At the DFT-LDA level, Cs2MgSi [Cmcm] (remark: doubtful: the gap is so narrow that the bands may be inverted) shows an effective mass of electrons of 0.33 m₀.
At the MS1 level, CsAgAu2Se2 [C2/m] (remark: doubtful) shows an effective mass of electrons of 0.40 m₀.
At the SG4 level, AuTaF6 [P42/mcm, no. 132] shows an effective mass of electrons of 0.69 m₀.
According to r2SCAN+D4, MgZn3O4 [Pmc21] (+4.5% shear strain between [010] and [001]) has an effective mass of electrons of 0.25 m₀.
At the AM05 level, CdSnZn2Te4 [Aem2, no. 39] shows an effective mass of electrons of 0.23 m₀.
At the PBEsol+D3 level, C6H18Cl4P2Si [P21/c, no. 14] (at 0.5 gigapascals) (remark: doubtful) shows an effective mass of electrons of 2.02 m₀.
At the PBEsol+U level, RbNiO6I [P312] (at 3 GPa) shows an effective mass of electrons of 2.59 m₀.
According to r2SCAN meta-GGA, MgZnO2 [P3m1, no. 156] has an effective mass of electrons of 0.28 m₀.
According to r2SCAN+D3(BJ), Na2H16SO12 [P-1, no. 2] (+2.25% biaxial strain in (001), no Poisson relaxation) (remark: doubtful: the cell isn't fully relaxed) has an effective mass of electrons of 0.52 m₀.
According to rev-vdW-DF2, AgCN [R3m, no. 160] ((11-20)-plane biaxial strain: -0.5%) has an effective mass of electrons of 0.61 m₀.
At the DFT (PBEsol) level, SrO2 [C2/c] (+1.5% shear strain between [010] and [001]) (remark: doubtful: the differences between the cells may be largely numerical noise or rounding) shows an effective mass of electrons of 1.01 m₀.
According to r2SCAN meta-GGA, Sn5Ge3O8 [I4mm, no. 107] has an effective mass of electrons of 0.30 m₀.
According to AM05, Zn2LuSbO6 [C2/m, no. 12] has an effective mass of electrons of 0.24 m₀.
At the vdW-DF-cx level, F [I4/m, no. 87] (at 4 gigapascals) shows an effective mass of electrons of 2.53 m₀.
According to WC, CsHgN3O6 [R3] (-4.5% biaxial strain in the (0001) plane, other dimensions held) has an effective mass of electrons of 0.65 m₀.
According to r2SCAN+rVV10, Ag2SiSe2S [Cmc21] has an effective mass of electrons of 0.18 m₀.
At the DFT-LDA level, Li3AgY4Se8 [P-3m1, no. 164] shows an effective mass of electrons of 0.41 m₀.
At the GLLB-SC level, B8P6SbAs [Amm2, no. 38] (under uniaxial strain of -2.4% in the [001] direction) shows an effective mass of electrons of 0.30 m₀.
At the vdW-DF level, Mg2Cd4Se5S [P1] (on the lattice of Mg2Hg4Se5S) shows an effective mass of electrons of 0.13 m₀.
According to r2SCAN+D3(BJ), C4H8N2O2Se [P-1] (at 1.5 GPa) (remark: doubtful) has an effective mass of electrons of 3.49 m₀.
According to PBEsol+D3, Cu2CdSiS2Se2 [C2, no. 5] has an effective mass of electrons of 0.12 m₀.
According to HSE06 hybrid DFT, 36H-SiC [P3m1, no. 156] (under uniaxial strain of +4.5% in the [0001] direction) has an effective mass of electrons of 0.56 m₀. Experiment gives unstrained SiC (alpha, wurtzite, P63mc) an electron mass of 0.6 m_e (300 K).
According to PBEsol+D3(BJ), CaS2C2O6F6 [R-3, no. 148] has an effective mass of electrons of 1.04 m₀.
At the HISS level, C18H16N2O4 [P-1, no. 2] (at 4.5 gigapascals) shows an effective mass of electrons of 2.29 m₀.